Calculated properties

Formula	Case	Method	Remark	Result
hydroxylated (-111) face of monoclinic-phase HfO2 bearing 2.3 terminal and 2.3 bridging OH groups per square nanometer	surface O atom (bonded to H and Hf, and to Si of the adsorbate; donating an H bond to Br; 0.1 Å above the adsorbate-free surface's top heavy atom) beside reacted SiBr4 (split into Br3Si (on Hf and O) and Br (on Hf)), at a coverage of 0.76/nm²	HSE06 ΔSCF on r2SCAN+rVV10 geometries	its lab check passed, but had no case like this; other products may be lower	core-level O 1s binding energy (from the vacuum level of the adsorbate-free surface, calibrated to one measured line) 537.65 eV; core-level O 1s binding-energy shift (relative to the substrate's own line) 2.45 eV
(111) facet of In2O3 in the bixbyite structure, hydroxylated to 3.4 bridging OH per nm²	O atom (in C9H21O3Ti; bonded to C and Ti) of the adsorbed product of the step O-H* + Ti(OiPr)4 → O-Ti(OiPr)3* + iPrOH, at a coverage of 0.56/nm²	HSE06 ΔSCF on r2SCAN+rVV10 geometries	its lab check passed, but had no case like this; the product may have lower forms	core-level O 1s binding energy (from the vacuum level of the adsorbate-free surface, calibrated to one measured line) 536.08 eV; core-level O 1s binding-energy shift (relative to the substrate's own line) 2.26 eV
hydroxylated α-Al2O3(0001), with 15.3 bridging OH per nm²	surface O atom (bonded to 2 Al, and to Ni of the adsorbate; accepting an H bond from O; 0.1 Å below the adsorbate-free surface's top heavy atom) beside the adsorbed product of the step O-H* + NiCp2 → O-Ni(C5H5)* + CpH, coverage 0.73 per nm²	HSE06 ΔSCF on r2SCAN+rVV10 geometries	its lab check passed, but had no case like this; the product may have lower forms	core-level O 1s binding energy (from the vacuum level of the adsorbate-free surface, calibrated to one measured line) 532.83 eV; core-level O 1s binding-energy shift (relative to the substrate's own line) -1.32 eV
pristine Ru(0001)	O atom (bonded to H and P; one of 2 alike) of intact adsorbed BuPO3H2, at a coverage of 0.63/nm²	r2SCAN ΔSCF on r2SCAN+rVV10 geometries	its lab check passed, but had no case like this	core-level O 1s binding energy (from the Fermi level, calibrated to one measured line) 532.98 eV
OH-terminated anatase TiO2(001) (4.7 terminal OH nm⁻²)	O atom (in C6H15O3Ti; bonded to C and Ti, and to Ti of the surface) of the adsorbed product of the step O-H* + Ti(OEt)4 → O-Ti(OEt)3* + EtOH, at a coverage of 0.78/nm²	r2SCAN ΔSCF on r2SCAN+rVV10 geometries	its lab check passed, but had no case like this; the real surface's full reconstruction is left out; the product may have lower forms	core-level O 1s binding energy (from the vacuum level of the adsorbate-free surface, calibrated to one measured line) 537.00 eV; core-level O 1s binding-energy shift (relative to the substrate's own line) 1.34 eV; initial-state part of the O 1s shift (relative to the substrate's own line) 0.49 eV; final-state (screening) part of the O 1s shift (relative to the substrate's own line) 0.85 eV
hydroxylated wurtzite ZnO(0001) (5.6 bridging OH/nm²)	surface O atom (bonded to H and Zn, and to Hf of the adsorbate; donating an H bond to O; 0.6 Å above the adsorbate-free surface's top heavy atom) beside the adsorbed product of the step O-H* + Hf(NMe2)4 → O-Hf(NMe2)3* + HNMe2, at a coverage of 0.92/nm²	PBEsol ΔSCF on r2SCAN+rVV10 geometries	its lab check passed, but had no case like this; the slab has an unscreened polarization field; the slab's own field lowers the top's lines by roughly 0.2 eV against the substrate's; the product may have lower forms	core-level O 1s binding energy (from the vacuum level of the adsorbate-free surface, calibrated to one measured line) 534.40 eV; core-level O 1s binding-energy shift (relative to the substrate's own line) 0.88 eV
adsorbate-free hexagonal La2O3(0001)	surface O atom (bonded to 3 La, and to Hf of the adsorbate; 0.2 Å above the adsorbate-free surface's top heavy atom) beside intact adsorbed Hf(NMe2)4, at a coverage of 0.83/nm²	HSE06 ΔSCF on r2SCAN+rVV10 geometries	its lab check passed, but had no case like this; a little less sure, as it converged slowly	core-level O 1s binding energy (from the vacuum level of the adsorbate-free surface, calibrated to one measured line) 533.81 eV
pristine Cu(100)	O atom (in CO; bonded to C) of reacted W(CO)6 (split into C5O5W (on Cu) and CO (on Cu)), at a coverage of 0.99/nm²	RPBE ΔSCF on r2SCAN+rVV10 geometries	its lab check passed, but had no case like this; other products may be lower	core-level O 1s binding energy (from the Fermi level, calibrated to one measured line) 530.77 eV
bare MgO(100)	O atom (bonded to C; accepting an H bond from O) of intact adsorbed hexafluoroacetylacetone (enol), coverage 0.71 per nm²	PBEsol ΔSCF on r2SCAN+rVV10 geometries	its lab check passed, but had no case like this; at best metastable, as a reacted form is lower; a bond of the surface opens	core-level O 1s binding energy (from the vacuum level of the adsorbate-free surface, calibrated to one measured line) 535.76 eV; core-level O 1s binding-energy shift (relative to the substrate's own line) 1.72 eV
hydroxylated α-cristobalite SiO2(101) (single silanols, 4.9 OH/nm²)	O atom (in C9H17N2O3Ti; bonded to O and C; accepting an H bond from O) of the adsorbed product of the step O-Ti(C5H5)(NMe2)2* + O3 → O-Ti(NMe2)2(C5H5O3)* (earlier: TiCp(NMe2)3 binds at O-H and loses NMe2 as HNMe2), at a coverage of 0.61/nm²	PBEsol ΔSCF on r2SCAN+rVV10 geometries	its lab check passed, but had no case like this; the product may have lower forms; less sure, as electrons probably drifted into a level that the hole pulls down	core-level O 1s binding energy (from the vacuum level of the adsorbate-free surface, calibrated to one measured line) 539.59 eV; core-level O 1s binding-energy shift (relative to the substrate's own line) 1.65 eV
(111) facet of Y2O3 in the bixbyite structure, hydroxylated to 3.1 bridging OH per nm²	surface O atom (bonded to 3 Y, and to Mo of the adsorbate; 0.8 Å below the adsorbate-free surface's top heavy atom) beside reacted MoO2Cl2 (split into ClMoO2 (on O and Y) and Cl (on Y)), at a coverage of 0.52/nm²	PBEsol ΔSCF on r2SCAN+rVV10 geometries	its lab check passed, but had no case like this; other products may be lower	core-level O 1s binding energy (from the vacuum level of the adsorbate-free surface, calibrated to one measured line) 534.27 eV; core-level O 1s binding-energy shift (relative to the substrate's own line) 1.12 eV
monoclinic HfO2(001) sandwiched between TiN(111) electrodes	O atom (bonded to 3 Hf at 2.02 to 2.20 Å; 2.4 Å from the defect's centre; 3.2 Å into the monoclinic HfO2(001) from the electrode's outer plane) at an O vacancy (0.9 Å outside the electrode's outer plane) in a stack	PBEsol ΔSCF on r2SCAN geometries	atoms' shifts narrowly missed their lab check; one small model of the interface; the oxide's binding energies are probably too high	core-level O 1s binding energy (from the Fermi level, calibrated to one measured line) 531.27 eV
hydroxylated (-111) surface of monoclinic ZrO2 with 4.5 bridging OH groups per nm²	surface O atom (bonded to 3 Zr, and to Al of the adsorbate; 0.9 Å below the adsorbate-free surface's top heavy atom) beside intact adsorbed AlMe2Cl, at a coverage of 0.75/nm²	r2SCAN ΔSCF on r2SCAN+rVV10 geometries	its lab check passed, but had no case like this; partly dissociated, with a bond stretched by over 18%; a bond of the surface opens	core-level O 1s binding energy (from the vacuum level of the adsorbate-free surface, calibrated to one measured line) 534.99 eV; core-level O 1s binding-energy shift (relative to the substrate's own line) 0.33 eV; initial-state part of the O 1s shift (relative to the substrate's own line) 0.09 eV; final-state (screening) part of the O 1s shift (relative to the substrate's own line) 0.24 eV
m-HfO2(010) between two Mo(110) contacts (5.6 extra O/nm²)	O atom (bonded to 1 Mo at 2.01 Å and 2 Hf at 2.03 to 2.05 Å; 2.9 Å from the defect's centre; 1.9 Å into the monoclinic HfO2(010) from the electrode's outer plane) at N on O's site (1.7 Å into the monoclinic HfO2(010) from the electrode's outer plane) in a stack	PBEsol ΔSCF on r2SCAN geometries	atoms' shifts narrowly missed their lab check; one small model of the interface; the oxide's binding energies are probably too high	core-level O 1s binding energy (from the Fermi level, calibrated to one measured line) 530.20 eV
bare (0001) β-Si3N4	O atom (bonded to C, and to Si of the surface; O-C 1.34 Å, O-surface Si 1.65 Å) of intact adsorbed dicobalt hexacarbonyl tert-butylacetylene, at a coverage of 0.67/nm²	HSE06 ΔSCF on r2SCAN+rVV10 geometries	its lab check passed, but had no case like this; the surface is metastable, as it has a lower form; partly dissociated, with a bond stretched by over 18%; at best metastable, as a reacted form is lower; a bond of the surface opens	core-level O 1s binding energy (from the vacuum level of the adsorbate-free surface, calibrated to one measured line) 538.42 eV
Si(100)-(2×1) with one NH2 and one H coadsorbed on each dimer in a non-alternating arrangement along the row	O atom (bonded to C and Al; accepting an H bond from N) of intact adsorbed AlMe2(OiPr), at a coverage of 0.85/nm²	PBEsol ΔSCF on r2SCAN+rVV10 geometries	its lab check passed, but had no case like this	core-level O 1s binding energy (from the vacuum level of the adsorbate-free surface, calibrated to one measured line) 534.77 eV
pristine Ir(111)	O atom (in CO; bonded to C) of the adsorbed product of the step Ni(CO)4 → Ni(CO)3* + CO*, at a coverage of 0.98/nm²	RPBE ΔSCF on r2SCAN+rVV10 geometries	its lab check passed, but had no case like this; the product may have lower forms	core-level O 1s binding energy (from the Fermi level, calibrated to one measured line) 532.05 eV
a-SiO2 between two TiN(001) contacts (1.7 extra O/nm²)	O atom (bonded to 2 Si at 1.68 to 1.71 Å and 1 Ti at 2.54 Å; 2.3 Å from the defect's centre; 2.3 Å into the amorphous SiO2 from the electrode's outer plane) at an O vacancy (2.0 Å into the amorphous SiO2 from the electrode's outer plane) in a stack	PBEsol ΔSCF on r2SCAN geometries	atoms' shifts narrowly missed their lab check; one small model of the interface; the oxide's binding energies are probably too high	core-level O 1s binding energy (from the Fermi level, calibrated to one measured line) 532.42 eV
bare diamond(100), with symmetric dimers (2×1)	O atom (in C2H5O; bonded to C, and to C of the surface) of reacted EtOH (split into C2H5O (on C) and H (on C)), coverage 0.99 per nm²	r2SCAN ΔSCF on r2SCAN+rVV10 geometries	other products may be lower	core-level O 1s binding energy (from the vacuum level of the adsorbate-free surface, calibrated to one measured line) 537.89 eV
dimerized (100) face of Si0.5Ge0.5, each dimer carrying OH on its silicon atom and H on its germanium atom, with the OH groups zigzagging from side to side along the row	surface O atom (bonded to Si, and to Ti of the adsorbate; level with the adsorbate-free surface's top heavy atom) beside the adsorbed product of the step O-H* + Ti(NMe2)4 → O-Ti(NMe2)3* + HNMe2, at a coverage of 0.82/nm²	HSE06 ΔSCF on r2SCAN+rVV10 geometries	its lab check passed, but had no case like this; one random arrangement of the alloy; the product may have lower forms	core-level O 1s binding energy (from the vacuum level of the adsorbate-free surface, calibrated to one measured line) 534.71 eV
AlN(0001) surface with 3/4 of the topmost Al atoms terminated by OH and the remaining 1/4 by H2O	surface O atom (bonded to 2 H and Al; donating an H bond to F, donating an H bond to O; level with the adsorbate-free surface's top heavy atom) beside reacted HF (split into F (with no bond to the surface) and H (on O)), at a coverage of 1.00/nm²	r2SCAN ΔSCF on r2SCAN+rVV10 geometries	its lab check passed, but had no case like this; the slab has an unscreened polarization field; the surface is metastable, as it has a lower form; the slab's own field lowers the top's lines by roughly 0.55 eV against the substrate's; other products may be lower	core-level O 1s binding energy (from the vacuum level of the adsorbate-free surface, calibrated to one measured line) 537.68 eV
hydroxylated (010) face of beta-Ga2O3 bearing 5.8 terminal and 5.8 bridging OH groups per square nanometer	surface O atom (bonded to 2 Ga, and to Ga of the adsorbate; 1.8 Å below the adsorbate-free surface's top heavy atom) beside the adsorbed product of the step O-GaMe2* + O3 → O-GaMe(OOOMe)* (earlier: GaMe3 binds at O-H and loses Me as CH4), at a coverage of 0.73/nm²	HSE06 ΔSCF on r2SCAN+rVV10 geometries	its lab check passed, but had no case like this; the product may have lower forms	core-level O 1s binding energy (from the vacuum level of the adsorbate-free surface, calibrated to one measured line) 536.22 eV; core-level O 1s binding-energy shift (relative to the substrate's own line) 0.46 eV
pristine Rh(111)	O atom (in CO; bonded to C; O-C 1.15 Å) of reacted Cr(CO)6 (split into C4CrO4 (on Rh) and 2 × CO (on Rh)), at a coverage of 1.01/nm²	PBEsol ΔSCF on r2SCAN+rVV10 geometries	its lab check passed, but had no case like this; other products may be lower	core-level O 1s binding energy (from the Fermi level, calibrated to one measured line) 532.03 eV
amorphous HfO2 between Ti3AlC(001) electrodes	O atom (bonded to 3 Hf at 1.99 to 2.04 Å; 2.5 Å from the defect's centre; 4.7 Å into the amorphous HfO2 from the electrode's outer plane) at an O vacancy (3.8 Å into the amorphous HfO2 from the electrode's outer plane) in a stack	r2SCAN ΔSCF	atoms' shifts narrowly missed their lab check; one small model of the interface; the stack's own moments are left out; the oxide's binding energies are probably too high	core-level O 1s binding energy (from the Fermi level, calibrated to one measured line) 531.19 eV
GaAs(110) surface with every topmost Ga capped by one OH and every topmost As by one H	surface O atom (bonded to H and Ga, and to Zn of the adsorbate; level with the adsorbate-free surface's top heavy atom) beside the adsorbed product of the step O-H* + ZnEt2 → O-ZnEt* + C2H6, at a coverage of 0.74/nm²	r2SCAN ΔSCF on r2SCAN+rVV10 geometries	its lab check passed, but had no case like this; the surface is metastable, as it has a lower form; the product may have lower forms	core-level O 1s binding energy (from the vacuum level of the adsorbate-free surface, calibrated to one measured line) 536.29 eV
TiN(111), with a full layer of NH in the places of the next N	O atom (bonded to Ru, and to Ti of the surface; one of 2 alike) of intact adsorbed RuO4, coverage 1.08 per nm²	PBEsol ΔSCF on r2SCAN+rVV10 geometries	its lab check passed, but had no case like this; an idealized termination; a bond of the surface opens	core-level O 1s binding energy (from the Fermi level, calibrated to one measured line) 529.86 eV
OH-terminated amorphous InGaZnO4 (6.9 OH nm⁻²)	surface O atom (bonded to Zn and 2 Ga, and to Ta of the adsorbate; 0.6 Å below the adsorbate-free surface's top heavy atom) beside the adsorbed product of the step O-H* + O-Ta(NtBu)(NEt2)2* → (O)2Ta(NtBu)(NEt2)* + HNEt2 (earlier: Ta(NtBu)(NEt2)3 binds at O-H and loses NEt2 as HNEt2), at a coverage of 0.86/nm²	r2SCAN ΔSCF on r2SCAN+rVV10 geometries	its lab check passed, but had no case like this; one small patch, and a learned potential made the glass; the surface is metastable, as it has a lower form; the product may have lower forms	core-level O 1s binding energy (from the vacuum level of the adsorbate-free surface, calibrated to one measured line) 535.01 eV; core-level O 1s binding-energy shift (relative to the substrate's own line) 0.46 eV; initial-state part of the O 1s shift (relative to the substrate's own line) 0.08 eV; final-state (screening) part of the O 1s shift (relative to the substrate's own line) 0.38 eV
a-Al2O3 between two TiN(001) contacts (5.2 extra O/nm²)	O atom (bonded to 4 Al at 1.84 to 2.18 Å; 2.9 Å from the defect's centre; 5.0 Å into the amorphous Al2O3 from the electrode's outer plane) at an O vacancy (2.1 Å into the amorphous Al2O3 from the electrode's outer plane) in a stack	LAK ΔSCF on r2SCAN geometries	atoms' shifts narrowly missed their lab check; one small model of the interface; the stack has a lower, rebuilt form; the oxide's binding energies are probably too high	core-level O 1s binding energy (from the Fermi level, calibrated to one measured line) 532.57 eV
pristine W(110)	O atom (in ClOW; bonded to W, and to W of the surface) of reacted WOCl4 (split into ClOW (on W) and 3 × Cl (on W)), at a coverage of 0.88/nm²	r2SCAN ΔSCF on r2SCAN+rVV10 geometries	its lab check passed, but had no case like this; other products may be lower	core-level O 1s binding energy (from the Fermi level, calibrated to one measured line) 530.02 eV
bare 4H-SiC(11-20)	O atom (bonded to C, and to Si of the surface) of intact adsorbed acetylacetone (enol), coverage 0.93 per nm²	HSE06 ΔSCF on r2SCAN+rVV10 geometries	at best metastable, as a reacted form is lower	core-level O 1s binding energy (from the vacuum level of the adsorbate-free surface, calibrated to one measured line) 536.43 eV